DFT results

Formula & Case & Functional & Remark & Most stable coverage by energy per molecule (among 3.63, 4.15 and 4.84) [molecules/nm²] \\
\hline
bare Al(111) & ordered monolayer of the phosphonic acid C12H24F3O3P (R-PO(OH)2 → RPO3H* + ½ H2, R = 12,12,12-trifluorododecyl) & optB88-vdW on rev-vdW-DF2 geometries & this kind of calculation missed its lab check & 3.63 \\